Computed values

- ZnTe(110) covered by RuO₂: r²SCAN with HSE06 band edges (remark: this method failed a lab check: a barrier's change between two contacts on one III–V crystal; this method failed a lab check: a barrier's change between two nitrides or other such compounds on Si or Ge) electron barrier 1.49 eV, hole barrier 0.470 eV
- NbGa₃(101) contact to CuAlS₂(101): r²SCAN+rVV10 with HSE06 band edges (remark: this method failed a lab check: a barrier's change between two metals on one substrate) electron barrier 1.81 eV, hole barrier 1.33 eV
- Fm-3m Cu(110) on R-3m Bi2Se3(0001): r²SCAN+rVV10 with HSE06 band edges (remark: this method failed a lab check: a barrier's change between two metals on one substrate) hole barrier 1.26 eV
- P-62m Pd2Si(10-10) on P63/mcm Y5Ge3(10-10): r²SCAN+rVV10 work of separation 3.10 J/m², shortest distance across 2.46 Å, contact potential 1.68 eV
- In₀.₁₈₇₅Al₀.₈₁₂₅N/Al₀.₁₂₅Ga₀.₈₇₅N heterojunction, (0001) orientation, at the in-plane lattice constant of ZnO: HSE06 with spin–orbit coupling (remark: this method failed a lab check: barrier for holes) hole barrier from the first layer into the second -0.184 eV
- a-P₀.₇Si₀.₃O₂.₃₅ on top of 4H-SiC: dielectric-dependent PBE0 (remark: a learned potential made the glass) calculated insulator gap 9.71 eV
- NdAlO₃(10-14) on top of Si(110): r²SCAN+rVV10 work of separation 1.92 J/m², shortest distance across 1.75 Å, interface dipole -1.69 eV
- Ag(110) on top of Nb₅Se₄(110): r²SCAN+rVV10 work of separation 1.17 J/m², shortest distance across 2.68 Å, contact potential 0.501 eV
- Cs₂P₃(111) on top of BeO(10-10): r²SCAN+rVV10 work of separation 0.446 J/m², shortest distance across 2.44 Å, interface dipole -0.894 eV
- Ti₃Al(10-10) on top of rhombohedral CuAlO₂(01-12): r²SCAN+rVV10 (remark: this method failed a lab check: work of separation) work of separation 2.10 J/m²
- Hf(10-10) on top of HfS₃(001): r²SCAN+rVV10 (remark: this method failed a lab check: work of separation) work of separation 3.64 J/m²
- K₀.₅Ag₀.₅Nb₀.₅Sb₀.₅O₃/KTaO₃ heterojunction, (001) orientation, at the in-plane lattice constant of GdScO₃: a dielectric-dependent hybrid with spin–orbit coupling hole barrier from the first layer into the second 0.135 eV, calculated first layer's gap 4.27 eV, calculated second layer's gap 3.80 eV
- orthorhombic TaBiO₄: r²SCAN density 9.06 g/cm³, energy above competing phases -32 meV/atom, cohesive energy 6.03 eV/atom [measured: TaBiO4 (phase not stated): density 9.149 g/cm³ (from XRD lattice parameters)]
- InAlAs₂(001) covered by ScSi: r²SCAN interface energy -0.709 J/m²
- Ag(001)–β-gallia-structured Al₂O₃(100) interface: r²SCAN+rVV10 (remark: this method failed a lab check: a work of adhesion's change between two substrates) work of separation 0.540 J/m², work of adhesion (at most twice the metal's surface energy) 0.537 J/m², contact angle 126 degrees [measured: Ag on Al2O3 (α): work of adhesion 0.435 J/m² (solid metal, hydrogen atmosphere, high temperature, contact angle)]
- ScS(100) on top of hexagonal BN(0001): r²SCAN+rVV10 shortest distance across 3.42 Å, interface dipole 0.262 eV